Computed values

Crystal & System & Method & Remark & Initial-state O 1s core-level binding energy shift relative to the O average in the defect-free film [eV] & O 1s BE shift (initial state only, same atom, defective minus pristine) [eV] \\
\hline
low-density a-InGaZnO$_4$ (ρ = 5.53 g/cm³) & O atom (bonded to 3 In and 1 Zn; 2.66 Å from the defect) at an O vacancy holding one H (charge -1; as H on metal; the missing O was bonded to 3 In and 1 Zn; nearest metals In at 1.7 Å, Zn at 2.0 Å, In at 2.5 Å, In at 2.7 Å and In at 2.8 Å) & r2SCAN meta-GGA & not checked against measurements; a learned potential made the glass; it may ionize in a larger cell; metals trap two of the electrons, and in HSE06 such forms are almost never as stable as charge +1; without the cell's charged background, about 0.2 eV higher per unit of positive charge; with the core hole its sign may differ & -0.05 & -0.29 \\